Simulation summary

## tetragonal SnTi7 in I4/mmm, lattice parameters set to V7Sn values
r²SCAN results
C33: 263.6 GPa
C44: 76.12 GPa
ν_VRH: 0.418
isotropic aggregate VP: 5.737 km s⁻¹
transverse acoustic velocity vT in polycrystalline form: 2.156 km s⁻¹
Debye temperature ΘD from the average sound velocity: 300.7 K

## tetragonal Al2GeTe in I-42d, under 4 GPa pressure
GGA-PBEsol results
C33: 99.15 GPa
C44: 37.47 GPa
ν_VRH: 0.322
isotropic aggregate VP: 5.091 km s⁻¹
transverse acoustic velocity vT in polycrystalline form: 2.609 km s⁻¹
Debye temperature ΘD from the average sound velocity: 297.4 K

## SrNiSn2Ge in I4mm
HSE06 results
C33: 119.2 GPa
C44: 38.35 GPa
ν_VRH: 0.266
isotropic aggregate VP: 4.242 km s⁻¹
transverse acoustic velocity vT in polycrystalline form: 2.395 km s⁻¹
Debye temperature ΘD from the average sound velocity: 281.1 K

## tetragonal ordered TaVSi2As1.5P0.5 in I4mm
r²SCAN results
C33: 365.6 GPa
C44: 81.44 GPa
ν_VRH: 0.231
isotropic aggregate VP: 6.364 km s⁻¹
transverse acoustic velocity vT in polycrystalline form: 3.764 km s⁻¹
Debye temperature ΘD from the average sound velocity: 504.0 K

## Lu3TiSn2N2 in P3m1
r²SCAN results
C33: 237.0 GPa
C44: 77.14 GPa
ν_VRH: 0.237
isotropic aggregate VP: 4.721 km s⁻¹
transverse acoustic velocity vT in polycrystalline form: 2.772 km s⁻¹
Debye temperature ΘD from the average sound velocity: 350.9 K

## tetragonal ZnSc2CSn in P4/mmm
GGA-PBEsol results
C33: 190.3 GPa
C44: 80.50 GPa
ν_VRH: 0.217
isotropic aggregate VP: 6.080 km s⁻¹
transverse acoustic velocity vT in polycrystalline form: 3.655 km s⁻¹
Debye temperature ΘD from the average sound velocity: 470.5 K

## Ti5Se4 in I4/m
GGA-PBEsol results
C33: 171.2 GPa
C44: 68.77 GPa
ν_VRH: 0.265
isotropic aggregate VP: 5.288 km s⁻¹
transverse acoustic velocity vT in polycrystalline form: 2.989 km s⁻¹
Debye temperature ΘD from the average sound velocity: 381.1 K

## Ga3AlBAs5 in R3m
r²SCAN results
C33: 181.3 GPa
C44: 46.44 GPa
ν_VRH: 0.237
hardness (Vickers, empirical estimate): 7.657 GPa
isotropic aggregate VP: 5.472 km s⁻¹
transverse acoustic velocity vT in polycrystalline form: 3.213 km s⁻¹